Ru(0001), with a quarter layer of O in hcp hollows (2×2), C atom (bonded to 3 H and C; one of 3 alike) of intact adsorbed (2,4-dimethylpentadienyl)(ethylcyclopentadienyl)ruthenium, coverage 0.99 per nm² / r2SCAN ΔSCF on r2SCAN+rVV10 geometries (remark: not checked against measurements) / initial-state part of the C 1s shift (relative to C bonded to 3 H and C in gaseous Ru(EtCp)(dmpd), C-C 1.50 Å, after adding the adsorbate-free surface's work function): 1.55 eV
cubic yttria (Ia-3), H–N defect pair (H_i–N_O), charge -1, spin 1/2, about C1 symmetry, nucleus: Y with 6 O at 2.27 to 2.35 Å, 3.76 Å from the atom with the most spin / DD-PBE0 on HSE06 geometries (remark: hardly checked against measurements for such a metal; this charge is never the stable one; the orbital term is left out, and may be large; the isotropic part lacks core polarization) / isotropic ⁸⁹Y hyperfine coupling a: -31.9 MHz / axial ⁸⁹Y hyperfine coupling b (A∥ = a + 2b): -1.60 MHz
one Sc interstitial in carbon-doped oxide (SiCOH) with a methyl-to-Si ratio of 1/3, defect charge +2, E_F at mid-gap, mean over cells (lowest-energy site in each) / r2SCAN+rVV10 on r2SCAN geometries (remark: not checked against measurements; the glass is a bond-switching model) / solution energy (against bulk Sc): 0.50 eV / solution energy (against a free Sc atom): -3.70 eV
reaction Ni(CH2CHCH2)(Cp)* → Ni(Cp)* + CH2CHCH2* on Ni/Si-terminated NiSi(111) precovered with 1.7 CH2CHCH2 per nm², slab cell with a surface area of 1.16 nm² / harmonic transition-state theory on rev-vdW-DF2 (remark: this method missed its lab check on clean surfaces' barriers; only an estimate, as no saddle converged; may be too fast, as any rise to the separated fragments isn't counted) / log10 of the forward rate constant in s⁻¹ (200 °C): 8.6 / log10 of the forward rate constant in s⁻¹ (300 °C): 9.4 / log10 of the forward rate constant in s⁻¹ (400 °C): 10.0 / log10 of the reaction probability per collision from the gas (300 °C, if the layer doesn't block it): 0.0
wurtzite aluminum nitride (P63mc), Ti–C defect pair (Ti_Al–C_N), charge -1, Cs symmetry, atom: the defect's C, with 3 Al and 1 Ti as neighbours / HSE06 at r2SCAN's lattice / single-atom (Einstein) wavenumber (stiffest axis, with all other atoms held): 771 cm-1
a-InGaO (In:Ga = 1:5), Ga atom (bonded to 5 O; 2.55 Å from the defect) at an O vacancy (charge +2; the missing O was bonded to 1 In and 2 Ga; nearest metals In at 2.3 Å, Ga at 2.5 Å, Ga at 2.9 Å, Ga at 3.1 Å and Ga at 3.3 Å) / LAK on r2SCAN geometries (remark: such values missed their lab check; a learned potential made the glass; includes a lasting rearrangement of the glass) / quadrupole coupling C_Q of ⁷¹Ga: 36.2 MHz
SiN:H (Si-rich, amorphous, H content 13 at.%, model Si52N56H16), reaction Si-Si + HCl → Si-Cl + H-Si of one molecule with one Si-Si bond, at one 2.43 Å bond picked for a low transition state, with the attacked Si bonded to 3 N and 1 Si, and the leaving Si to 1 H, 2 N and 1 Si at angles of 106°, 110° and 117° to the bond, at the transition state / r2SCAN+rVV10 (remark: the glass is a bond-switching model; the highest of 2 saddles; the attacked bond doesn't fully break; a higher saddle may lie on the way) / Bader charge of the attacked Si: 2.64 e / Bader charge of the leaving Si: 2.63 e / Bader charge of the molecule's Cl: -0.60 e / Bader charge of the transferred H: -0.33 e
amorphous In-Ga-Zn-O (In:Ga:Zn = 3:1:2), O atom (of a hydroxyl; neighbours Zn at 2.01 Å (which has 4 O), Ga at 2.04 Å (5 O), Zn at 2.23 Å (5 O); H at 0.987 Å; 0.99 Å from the defect) at interstitial H (charge +1; as a hydroxyl; nearest metals In at 2.5 Å, Zn at 2.5 Å, Zn at 2.5 Å, Ga at 2.7 Å and Ga at 3.0 Å), 1 eV smearing, energy calibration from the experimental ZnO peak position / r2SCAN with half a core hole (remark: such values missed their lab check; a learned potential made the glass) / onset of the O K-edge absorption (where the cross-section reaches 0.25 Mb): 533.87 eV / centroid of the O K-edge absorption (over 528 to 548 eV): 540.15 eV / peak energy of the O K-edge absorption (1st of 3 peaks): 536.5 eV / peak energy of the O K-edge absorption (2nd of 3 peaks): 538.3 eV / peak energy of the O K-edge absorption (3rd of 3 peaks): 542.0 eV
HZO (Pc), Sr–Sr defect pair (Sr_Hf–Sr_Hf), atomically ordered alloy, global-minimum geometry for each charge state q / DD-r2SCAN (remark: not checked against measurements) / relaxation volume (charge -2, Fermi level at the valence band top): 27.1 Å³ / relaxation volume (charge -2, Fermi level at the conduction band bottom): 22.8 Å³ / slope of the formation energy with tensile biaxial strain in the (001) plane (charge -2, Fermi level at the valence band top): -476 meV/% / slope of the formation energy with tensile strain under uniaxial stress along [100] (charge -2, Fermi level at the valence band top): -142 meV/%
I(ads) on Rh(111) precovered with acac (C5H7O2) at 1.9 ligands/nm², 1.57 nm² cell, acac: acetylacetonate / rev-vdW-DF2 (remark: this method missed its lab check on clean surfaces) / adsorption energy (negative if bound): -3.38 eV
4H-SiC (P63mc), Cl on C's site next to N on C's site, 4H polytype, charge +1, spin 1/2, on the hexagonal site of C and the hexagonal site of C, about C1 symmetry, nucleus: Si with 4 C at 1.88 to 1.90 Å and 1 Si at 2.64 Å, 2.64 Å from the atom with the most spin / hybrid DFT (HSE06) (remark: the isotropic part lacks core polarization) / principal ²⁹Si hyperfine value (smallest in size): -20.1 MHz / principal ²⁹Si hyperfine value (middle in size): -20.4 MHz / principal ²⁹Si hyperfine value (largest in size): -24.7 MHz
TiSi (Pnma), interstitial He, most stable site, He next to 4 Ti and 2 Si, He taken from He gas / PBEsol on rescaled r2SCAN geometries (remark: not checked against measurements) / solution energy (without zero-point energy): 3.67 eV / solution energy (with zero-point energy from r2SCAN): 3.75 eV
Cu substituting for Al at the Σ11 (113)[1-10] symmetric tilt grain boundary of L1₂ Al3Sc, boundary loaded with 1.81 solute atoms per nm² / r2SCAN + Landauer transport (remark: this method missed its lab check on pure metals' clean boundaries; the solute hardly binds there; the solute's site lies off the boundary plane; may not be converged) / specific resistance added to the clean boundary's: 0.15 fΩ m² / specific resistance: 1.89 fΩ m² / mean electron reflection probability: 51.9 % / Landauer conductance per area: 0.2751 ×10¹⁵ S/m²
Q³ α-cristobalite SiO2(101) surface (4.9 SiOH nm⁻²), band of the bend of OH bonded to Si and Ta (mixed with the Si-O stretch of OH bonded to Si and Ta; motion of the slab's own bonds; one mode per cell) at the reacting site before the step Ta-O-H* + HfCl4 → Ta-O-HfCl3* + HCl (earlier: TaCl5 binds at O-H and loses Cl as HCl, then H2O replaces the grafted group's Cl with OH, releasing HCl (four times)), 1.6 nm² per periodic cell / r2SCAN+rVV10 (remark: such values missed their lab check in r2SCAN+rVV10) / harmonic wavenumber: 920 cm-1
the aqueous oxidation of the Si-Si bond of Si(SiH3)(OH)2-SiH3 (a cluster model of silicon) by HO2⁻, 4 further explicit waters, etchant at 1 mol/L, multistep oxidation / ωB97M-V/SMD//B3LYP-D4 (remark: this method missed its lab check) / Gibbs energy barrier at 25 °C (largest rise from the reactants or any minimum reached first): 28.2 kJ/mol / log10 of the Eyring rate per bond in s⁻¹ (25 °C, 1 mol/L of etchant): 7.8
interstitial C near the interface of SiO2 on 4H-SiC(11-20), 1.3 Å into the amorphous SiO2 from interface 2, bonded to 1 C + 1 H + 1 O + 1 Si at charge +2, bonded to 1 O + 2 Si at charge -2 / HISS (remark: one site in one model; shallow levels aren't counted; the defect moves or rebonds away from this site) / stable charge with the Fermi level at the VBM of 4H-SiC: 2 e / stable charge with the Fermi level at the CBM of 4H-SiC: 0.00 e
a-GaZnO (Ga:Zn = 2:1), O atom (of a hydroxyl; neighbours Ga at 1.89 Å (which has 4 O), Ga at 2.14 Å (5 O); H at 0.979 Å; 0.98 Å from the defect) at interstitial H (charge +1; as a hydroxyl; nearest metals Ga at 2.3 Å, Ga at 2.6 Å, Ga at 2.7 Å, Ga at 3.1 Å and Ga at 3.3 Å), 1 eV smearing, energy calibration from the experimental ZnO peak position / r2SCAN with half a core hole (remark: such values missed their lab check; a learned potential made the glass; includes a lasting rearrangement of the glass) / onset of the O K-edge absorption (where the cross-section reaches 0.25 Mb): 533.89 eV / centroid of the O K-edge absorption (over 528 to 548 eV): 540.13 eV / peak energy of the O K-edge absorption (1st of 2 peaks): 536.8 eV / peak energy of the O K-edge absorption (2nd of 2 peaks): 540.1 eV
a Si dangling bond (backed by three Si) with P in place of the Si near the interface of HfSiO4 on Si(001), 0.7 Å into the Si from interface 1, the upper (001) face of Si against HfSiO4 / hybrid DFT (HSE06) (remark: one site in one model; not checked against measurements) / passivation reaction energy (negative if exothermic) exchanging atoms with black P and Si (Fermi level at mid-gap of Si): -1.45 eV
Ni2Al3 (P-3m1), interstitial P diffusion, in its equilibrium configuration P kicks out a host Al atom and occupies its site / DFT (r2SCAN) (remark: not checked against measurements) / migration barrier for diffusion within the (001) plane (without zero-point energy): 1.00 eV / migration barrier for diffusion within the (001) plane (with zero-point energy): 0.98 eV
aqueous conversion of [Ni(C6H18N4)(H2O)2]²⁺ (octahedral, triplet, ligand bound by 4 amine N) to [Ni(C6H18N4)(H2O)]²⁺ (square pyramidal, triplet, ligand bound by 4 amine N), balanced by liquid water; ligand, in any protonation state: triethylenetetramine / r2SCAN-D4/SMD//B3LYP-D4 with no outer waters (remark: not checked against measurements) / standard Gibbs energy change at 25 °C: 8.1 kJ/mol
a-InZnO (In:Zn = 5:1), O atom (bonded to 3 In at 2.02 to 2.12 Å), non-defective cell, melt-quench realization 7 / DFT (r2SCAN) (remark: such values missed their lab check; a learned potential made the glass) / quadrupole coupling C_Q of ¹⁷O: 4.64 MHz / field-gradient asymmetry η: 0.39
Re on Cu's site in amorphous Cu50Ta50, mean over sites / DFT (r2SCAN) (remark: a learned potential made the glass) / Bader charge of Re: -0.99 e / Bader volume of Re: 18.2 Å³ / magnetic moment of Re: 0 μB / distance from Re to its nearest atom: 2.53 Å
clean m-ZrO2(-111), Cl atom (in Cl3Ge; bonded to Ge) of reacted GeCl4 (split into Cl3Ge (on O and Zr) and Cl (on Zr)), adsorbed at a surface density of 0.75 × 10¹⁴ per cm² / HSE06 ΔSCF on r2SCAN+rVV10 geometries (remark: not checked against measurements; other products may be lower) / core-level Cl 2p3/2 binding-energy shift (relative to Cl bonded to Ge in gaseous GeCl4): -0.97 eV
m-hafnia, Zr–Nb defect pair (Zr_Hf–Nb_Hf), charge 0, spin 1/2, about C1 symmetry, nucleus: O with 1 Nb at 2.04 Å, 1 Zr at 2.04 Å and 1 Hf at 2.14 Å, 2.04 Å from the atom with the most spin / hybrid DFT (HSE06) / isotropic ¹⁷O hyperfine coupling a: 3.08 MHz / axial ¹⁷O hyperfine coupling b (A∥ = a + 2b): -3.83 MHz / net spin on the atom (in its Voronoi cell): 0.033 electrons / net p spin on the atom (in its PAW sphere): 0.005 electrons